First-principles data

Task: estimate the DFT (r2SCAN) result for Mn₂NbAl (#225).
Answer: bulk elastic modulus 103 GPa